- (11-20) WC-type niobium mononitride surface (P-6m2), 4.4 Å film: DFT (LDA) E_vac − E_F 4.1 eV; vs experiment: NbN (phase not stated): work function 3.92 eV
- Cr4O4BrCl3, sheet: PBE+U magnetic moment per atom 1.0 μB/atom